With r2SCAN meta-GGA, we obtain for trigonal Ba3Bi2PuO9 in P-3m1, no. 164 an energy separation to the next valence band of the same spin of 0.67 eV.